Compound & Symmetry & Case & Functional & Result \\
\hline
(11-20)-oriented PbCdSTe surface & R3m & 4.2 Å thick & r²SCAN & mean NN distance 2.626 Å; separation of the film's two opposite outermost atomic planes 2.789 Å; closest atom–atom distance 2.514 Å \\
SrMnNiGe2 & I-4m2 & (100) surface, 4.1 Å film & GGA-PBEsol & mean NN distance 2.520 Å; separation of the film's two opposite outermost atomic planes 2.945 Å; closest atom–atom distance 2.359 Å \\
(11-20)-oriented RuIrNi2Al4 surface & R-3m & 4.1 Å thick & r²SCAN & mean NN distance 2.503 Å; separation of the film's two opposite outermost atomic planes 2.163 Å; closest atom–atom distance 2.496 Å \\
(100)-oriented YScGa surface & P4/nmm & 6.4 Å thick & r²SCAN & mean NN distance 2.860 Å; separation of the film's two opposite outermost atomic planes 4.490 Å; closest atom–atom distance 2.759 Å \\
HfSn2S4Se2 & C2/m & 2D slab, 3-layer-thick film & r²SCAN+D3(BJ) & mean NN distance 2.595 Å; thickness t measured between outermost atomic centres 15.44 Å; mean interlayer d-spacing 6.090 Å \\
CoPt2Cu & P4/mmm & (110) surface, 5.7 Å film & r²SCAN & mean NN distance 2.610 Å; separation of the film's two opposite outermost atomic planes 3.810 Å; closest atom–atom distance 2.589 Å \\
(11-20)-oriented ordered Mg0.4Zn0.6Se0.8Te0.2 surface & R3m & 8.2 Å thick & HSE & mean NN distance 2.473 Å; separation of the film's two opposite outermost atomic planes 7.462 Å; closest atom–atom distance 2.392 Å \\
(11-20)-oriented ordered Cd0.8Zn0.2S0.2Te0.8 surface & R3m & 8.9 Å thick & HSE & mean NN distance 2.653 Å; separation of the film's two opposite outermost atomic planes 7.547 Å; closest atom–atom distance 2.478 Å \\
(111)-oriented MgPt3 surface & Pm-3m & 4.5 Å thick & r²SCAN & mean NN distance 2.720 Å; separation of the film's two opposite outermost atomic planes 2.499 Å; closest atom–atom distance 2.699 Å \\
(101)-oriented BaAlGeF surface & P4/nmm & 11.6 Å thick & r²SCAN & mean NN distance 2.548 Å; separation of the film's two opposite outermost atomic planes 10.75 Å; closest atom–atom distance 2.474 Å \\
MgPd3Cu2 & - & (10-10)-oriented slab, ≈7-Å-thick layer, film plane {211} in the underlying cubic frame, outermost Cu exchanged for Ni & GGA-PBEsol & mean NN distance 2.519 Å; thickness t measured between outermost atomic centres 5.680 Å; substituent–host NN distance in the slab 2.484 Å \\
Mo3VSe7Te & Cm & 2D slab, number of layers: 1 & r²SCAN+D3(BJ) & mean NN distance 2.515 Å; thickness t measured between outermost atomic centres 3.521 Å; lattice parameter a 6.674 Å; cell parameter along the b axis 11.56 Å \\